DFT results

We ran HSE06+D3(BJ) on a neutral S vacancy (site 8 of 9) in Hf4ZrS9Te (space group P3m1) (45-atom cell, from the pure elements) (remark: doubtful: it includes the strain energy of another functional's geometry) and found that its formation energy E_f is 4.37 eV.
When the neutral Zn_{i} defect in Ca3Zn (space group Cmcm) (24-atom simulation cell, Ca-rich chemical potentials) is calculated with r2SCAN meta-GGA (remark: doubtful), the formation energy E_f is 0.56 eV.
We ran DFT (PBEsol) on a neutral Tl-on-Ag antisite in PdAgTl2Cl6 (space group Fm-3m) (40-atom cell, from the pure elements) and found that its formation energy E_f is -0.41 eV.
We ran PET-OMAD-S (machine-learned potential) on a neutral He interstitial in X2-Sc2SiO5 (space group C2/c) (32-atom cell, from the pure elements) and found that its formation energy E_f is 0.88 eV.
We ran r2SCAN meta-GGA on a neutral Pd vacancy (next to 4 Hf and 8 Pd) in HfPd5Cu2 (space group C2/m) (32-atom cell, from the pure elements) and found that its formation energy E_f is 2.12 eV.
When the neutral Rh_{Pt} defect in FeRh2Pt (space group P4/mmm) (vs. pure elements, 32 atoms/cell) is calculated with HSE06 hybrid DFT (remark: doubtful: it includes the strain energy of another functional's geometry), the formation energy E_f is 0.44 eV.
When the neutral V_{Cu} defect (next to 6 Au, 4 Cu and 2 Pt) in PtAu2Cu3 (space group C2/m) (vs. pure elements, 36 atoms/cell) is calculated with PET-OMat-S (machine-learned potential), the formation energy E_f is 0.77 eV.
We ran PET-OMat-S (machine-learned potential) on the neutral V_{Sc} defect (12-fold site) in Sc6PtTe2 (space group P31m) (vs. pure elements, 27 atoms/cell) and found that its formation energy E_f is 1.45 eV.
When the neutral V_{P} defect (site 5 of 5) in In2Al4P5As (space group P3m1) (vs. pure elements, 48 atoms/cell) is calculated with HSE06 hybrid DFT (remark: doubtful: it includes the strain energy of another functional's geometry), the formation energy E_f is 2.73 eV.
When a neutral Xe interstitial in La6P3As2Bi (space group C2/m) (36-atom cell, from the pure elements) is calculated with GAM (remark: doubtful: it includes the strain energy of another functional's geometry), the formation energy E_f is 5.29 eV.
We ran r2SCAN meta-GGA on a neutral Br vacancy (site 1 of 3) in Rb3Mn2Br7 (space group I4/mmm) (24-atom cell, from the pure elements) (remark: not the ground state) and found that its formation energy E_f is 3.60 eV.
When the neutral H_{i} defect in Pd3Se8 (space group R-3) (vs. pure elements, 44 atoms/cell) is calculated with DFT (PBEsol), the formation energy E_f is 0.56 eV.
When the neutral As_{i} defect in Ga2AlN2As (space group Pm) (vs. pure elements, 24 atoms/cell) is calculated with r2SCAN+D4, the formation energy E_f is 5.22 eV.
We ran optPBE-vdW on the neutral Zn_{In} defect (site 2 of 3) in Ba2Zn3In4Sn (space group P-4m2) (vs. pure elements, 30 atoms/cell) (remark: doubtful: it includes the strain energy of another functional's geometry) and found that its formation energy E_f is 0.22 eV.
We ran BEEF-vdW on the neutral Cu_{Sn} defect in BaCuSn (space group P-6m2) (vs. pure elements, 24 atoms/cell) (remark: doubtful: it includes the strain energy of another functional's geometry) and found that its formation energy E_f is 1.05 eV.
When a neutral Te vacancy (site 5 of 5) in Sn3Ge5Se3Te5 (space group Pm) (32-atom cell, from the pure elements) is calculated with DFT (PBEsol), the formation energy E_f is 1.37 eV.
When a neutral La-on-In antisite (site 1 of 2) in CsLaIn2Br6 (space group R3) (40-atom cell, from the pure elements) is calculated with DFT (PBEsol), the formation energy E_f is -0.64 eV.
When the neutral V_{Mo} defect in Mo3N2 (space group C2/c) (30-atom simulation cell, Mo-rich chemical potentials) is calculated with r2SCAN meta-GGA, the formation energy E_f is 0.29 eV.
When the neutral N_{i} defect in Fe6GaGe (space group P-6m2) (vs. pure elements, 24 atoms/cell) is calculated with MS2 (remark: doubtful: it includes the strain energy of another functional's geometry), the formation energy E_f is 0.01 eV.
When the neutral Ca_{Pt} defect in CaRuPtSi2 (space group I-4m2) (vs. pure elements, 25 atoms/cell) is calculated with r2SCAN meta-GGA, the formation energy E_f is 4.92 eV.
We ran DFT (PBEsol) on the neutral V_{La} defect in La4PdNi (space group P4/mcc) (vs. pure elements, 24 atoms/cell) and found that its formation energy E_f is 1.45 eV.
We ran HSE06 hybrid DFT on the neutral V_{Bi} defect in a sheet of BiSeBr (bismuth selenobromide) (vs. pure elements, 36 atoms/cell) and found that its formation energy E_f is 4.43 eV.
When the neutral V_{Ga} defect (site 2 of 2) in In4Ga2As5Sb (space group P1) (vs. pure elements, 24 atoms/cell) is calculated with DFT-LDA (remark: doubtful), the formation energy E_f is 2.27 eV.
We ran PBEsol+D3(BJ) on the neutral V_{As} defect (site 3 of 4) in Ga2AlPAs2 (space group C2) (vs. pure elements, 48 atoms/cell) (remark: doubtful: it includes the strain energy of another functional's geometry) and found that its formation energy E_f is 3.57 eV.
When a neutral Ag vacancy (site 1 of 2) in Au4Ag3Al (space group P4/mmm) (32-atom cell, from the pure elements) is calculated with AM05 (remark: doubtful: it includes the strain energy of another functional's geometry), the formation energy E_f is 1.16 eV.
When the neutral Mn_{Sb} defect (4-fold site) in YbMnSb2 (space group P4/nmm) (vs. pure elements, 32 atoms/cell) is calculated with MACE-MPA-0 (machine-learned potential) (remark: doubtful), the formation energy E_f is 1.51 eV.
When a neutral Ti vacancy (3-fold site) in Ti3InN2 (space group P63/mmc) (48-atom cell, from the pure elements) is calculated with r2SCAN meta-GGA, the formation energy E_f is 2.47 eV.
We ran MACE-MPA-0 (machine-learned potential) on the neutral V_{Ca} defect in CaPd3S4 (space group Pm-3n) (vs. pure elements, 32 atoms/cell) and found that its formation energy E_f is 5.21 eV.
We ran HSE06 hybrid DFT on the neutral Cd_{i} defect in Cd6S5Se (space group Pmmm) (vs. pure elements, 24 atoms/cell) (remark: doubtful: it includes the strain energy of another functional's geometry) and found that its formation energy E_f is 2.79 eV.
We ran vdW-DF2 on the neutral V_{N} defect (site 8 of 8) in ordered In0.75Ga0.125Al0.125N (space group Pm) (vs. pure elements, 32 atoms/cell) (remark: doubtful: it includes the strain energy of another functional's geometry) and found that its formation energy E_f is 0.89 eV.
When the neutral Au_{Pd} defect (next to 4 Au, 6 Pd and 2 Sb) in Pd5Au2Sb (space group C2/m) (vs. pure elements, 32 atoms/cell) is calculated with TM (remark: doubtful: it includes the strain energy of another functional's geometry), the formation energy E_f is 0.47 eV.
We ran MACE-MPA-0 (machine-learned potential) on the neutral V_{Co} defect in CoAuIn3 (space group P3m1) (vs. pure elements, 30 atoms/cell) and found that its formation energy E_f is -0.12 eV.